## Al2 Fe1 Mn1 in P4/mmm
DFT (PBEsol) results
electronic density of states near the Fermi level (within about 0.2 eV): 0.816 states/eV per atom
average electron speed at the Fermi level: 2.613 10⁵ m/s
spin polarisation in the vicinity of the Fermi level: -57.39 %
Voigt–Reuss–Hill shear modulus: 105.3 GPa
polycrystalline Young's modulus (Hill): 261.3 GPa
elastic constant C$_{11}$: 274.8 GPa

## As1 Ba1 Ge1 Ru2 in I4mm
hybrid DFT (HSE06) results
electronic density of states near the Fermi level (within about 0.2 eV): 0.328 states/eV per atom
Voigt–Reuss–Hill shear modulus: 57.34 GPa
polycrystalline Young's modulus (Hill): 136.8 GPa
elastic constant C$_{11}$: 202.1 GPa
elastic constant C$_{12}$: 60.00 GPa
elastic constant C$_{13}$: 37.22 GPa

## Nb1 Sb2 Si2 Zr1 in P4mm
rev-vdW-DF2 results
electronic density of states near the Fermi level (within about 0.2 eV): 0.298 states/eV per atom

## Ru2AlCu in R-3m
HISS results
electronic density of states near the Fermi level (within about 0.2 eV): 0.503 states/eV per atom
average electron speed at the Fermi level: 3.001 10⁵ m/s

## Nb3 Ti2 in R$\bar{3}$m, fixed Ti$_2$W$_3$ cell
TPSS results
electronic density of states near the Fermi level (within about 0.2 eV): 1.431 states/eV per atom

## Cu4 Sn1 in I4/m, +1.6% (001) biaxial strain, out-of-plane dimension fixed
optB88-vdW results
electronic density of states near the Fermi level (within about 0.2 eV): 0.275 states/eV per atom
E$_{strained}$ − E$_{unstrained}$: 5.510 meV per atom
mean in-plane stress (negative in compression): 3.848 GPa

## Mg1 Nb2 Ni3 in P4/mmm, +1.6% (001) biaxial strain, out-of-plane dimension fixed
DFT (PBEsol) results
electronic density of states near the Fermi level (within about 0.2 eV): 0.761 states/eV per atom
E$_{strained}$ − E$_{unstrained}$: 7.605 meV per atom
mean in-plane stress (negative in compression): 5.146 GPa

## Al1 As1 B1 N1 in Pmm2
hybrid DFT (HSE06) results
electronic density of states near the Fermi level (within about 0.2 eV): 0.174 states/eV per atom
average electron speed at the Fermi level: 8.953 10⁵ m/s
Voigt–Reuss–Hill shear modulus: 68.46 GPa
polycrystalline Young's modulus (Hill): 177.0 GPa
polycrystalline Poisson's ratio ν (Hill average): 0.293
aggregate compressional wave velocity V$_P$: 7.320 km s⁻¹

## Nb1 Si2 in Cmcm
rSCAN results
electronic density of states near the Fermi level (within about 0.2 eV): 0.376 states/eV per atom

## Al4 Cu3 Rh1 in P4/mmm
SOGGA results
electronic density of states near the Fermi level (within about 0.2 eV): 0.331 states/eV per atom

## As2 Co2 Sr1 in I4/mmm
SCAN results
electronic density of states near the Fermi level (within about 0.2 eV): 0.513 states/eV per atom
spin polarisation in the vicinity of the Fermi level: 21.80 %
highest spin moment of any atom: 0.678 Bohr magnetons

## Au1 Cu1 Zn1 Zr1 in F$\bar{4}$3m
hybrid DFT (HSE06) results
electronic density of states near the Fermi level (within about 0.2 eV): 0.263 states/eV per atom
average electron speed at the Fermi level: 6.352 10⁵ m/s
Voigt–Reuss–Hill shear modulus: 33.69 GPa
polycrystalline Young's modulus (Hill): 93.24 GPa
elastic constant C$_{11}$: 155.7 GPa
elastic constant C$_{12}$: 122.7 GPa

## Al1 Mg2 Sn1 in I4/mmm
SCAN+rVV10 results
electronic density of states near the Fermi level (within about 0.2 eV): 0.382 states/eV per atom
average electron speed at the Fermi level: 12.63 10⁵ m/s

## Nb2 S1 in P4/nmm, +3% strain applied along the [110] axis
HSEsol results
electronic density of states near the Fermi level (within about 0.2 eV): 0.489 states/eV per atom

## YCu4Zn2 in I4/mmm, +1.5% biaxial strain in the (001) plane
DFT (r2SCAN) results
electronic density of states near the Fermi level (within about 0.2 eV): 0.449 states/eV per atom
E$_{strained}$ − E$_{unstrained}$: 4.536 meV per atom
mean in-plane stress (negative in compression): 3.295 GPa

## 1T-VSe$_2$ in P$\bar{3}$m1, (0001) in-plane biaxial strain of -1.6%
MN15-L results
electronic density of states near the Fermi level (within about 0.2 eV): 0.432 states/eV per atom
average electron speed at the Fermi level: 1.894 10⁵ m/s
spin polarisation in the vicinity of the Fermi level: 80.79 %
highest spin moment of any atom: 1.565 Bohr magnetons

## La2ZnAgGe2 in P-6m2
vdW-DF-cx results
electronic density of states near the Fermi level (within about 0.2 eV): 0.875 states/eV per atom

## Ca1 Si3 Zn4 in P4/mmm
AM05 results
electronic density of states near the Fermi level (within about 0.2 eV): 0.212 states/eV per atom

## antiperovskite Mn$_4$N, P = 12 GPa
mBEEF results
electronic density of states near the Fermi level (within about 0.2 eV): 0.886 states/eV per atom
spin polarisation in the vicinity of the Fermi level: -39.88 %
highest spin moment of any atom: 3.831 Bohr magnetons
measured: Mn4N (Pm-3m) at ambient pressure: ordered moment 3.9 μB (for Mn, corner Mn site)

## C1 Ge3 Si2 in P3m1
DFT-LDA results
electronic density of states near the Fermi level (within about 0.2 eV): 0.090 states/eV per atom

## Hf2TiNbN in P4/mmm
rev-vdW-DF2 results
electronic density of states near the Fermi level (within about 0.2 eV): 0.659 states/eV per atom

## Ga1 Mo1 Nb1 Sc1 in P4mm, (110) in-plane biaxial strain of +0.5%
optB88-vdW results
electronic density of states near the Fermi level (within about 0.2 eV): 0.721 states/eV per atom
average electron speed at the Fermi level: 3.027 10⁵ m/s
E$_{strained}$ − E$_{unstrained}$: 0.500 meV per atom
mean in-plane stress (negative in compression): 0.904 GPa

## Ca1 Ir1 O6 Rh1 in P312, fixed BaIrRhO$_6$ cell
PBEsol+SOC results
remark: doubtful
electronic density of states near the Fermi level (within about 0.2 eV): 0.790 states/eV per atom
highest spin moment of any atom: 0.401 Bohr magnetons
maximum absolute m$_{orb}$ over all atomic sites: 0.043 Bohr magnetons

## BaAuSn in P63/mmc, +1.5% biaxial strain in the (11-20) plane
hybrid DFT (HSE06) results
electronic density of states near the Fermi level (within about 0.2 eV): 0.763 states/eV per atom
E$_{strained}$ − E$_{unstrained}$: 1.522 meV per atom
mean in-plane stress (negative in compression): 0.564 GPa

## LaMgPtGe2 in I-4m2
DFT (PBEsol) results
electronic density of states near the Fermi level (within about 0.2 eV): 0.250 states/eV per atom
Voigt–Reuss–Hill shear modulus: 57.75 GPa
polycrystalline Young's modulus (Hill): 145.7 GPa
elastic constant C$_{11}$: 165.7 GPa
elastic constant C$_{12}$: 64.22 GPa
elastic constant C$_{13}$: 71.21 GPa

## Ba1 Ir1 O6 Si1 in P312, ε = +2% along [11$\bar{2}$0], all other strain components zero
optB86b-vdW results
electronic density of states near the Fermi level (within about 0.2 eV): 0.643 states/eV per atom
spin polarisation in the vicinity of the Fermi level: 27.29 %
highest spin moment of any atom: 0.774 Bohr magnetons

## La2 Ni1 in I4/mcm
WC results
electronic density of states near the Fermi level (within about 0.2 eV): 1.145 states/eV per atom

## rhombohedral perovskite LaCuO$_3$, -1.2% strain applied along the [0001] axis
DFT (r2SCAN) results
electronic density of states near the Fermi level (within about 0.2 eV): 0.254 states/eV per atom
E$_{strained}$ − E$_{unstrained}$: 1.152 meV per atom
σ (uniaxial, tension positive): -2.679 GPa

## H6 Na3 V1 in R$\bar{3}$
revTPSS results
electronic density of states near the Fermi level (within about 0.2 eV): 0.551 states/eV per atom
spin polarisation in the vicinity of the Fermi level: 100 %
highest spin moment of any atom: 1.753 Bohr magnetons

## Bi1 Pb2 Sr1 in P4/mmm, (110) in-plane biaxial strain of -0.8%
DFT-LDA results
electronic density of states near the Fermi level (within about 0.2 eV): 0.563 states/eV per atom
average electron speed at the Fermi level: 6.191 10⁵ m/s
E$_{strained}$ − E$_{unstrained}$: 1.102 meV per atom
mean in-plane stress (negative in compression): -0.696 GPa

## Ag2 As1 Au1 Se4 in I$\bar{4}$
TASK results
electronic density of states near the Fermi level (within about 0.2 eV): 0.048 states/eV per atom

## Bi1 Ir1 O6 Sr2 in P$\bar{1}$, fixed Ba$_2$IrBiO$_6$ cell
DFT-LDA results
electronic density of states near the Fermi level (within about 0.2 eV): 0.621 states/eV per atom
spin polarisation in the vicinity of the Fermi level: -25.44 %
highest spin moment of any atom: 0.641 Bohr magnetons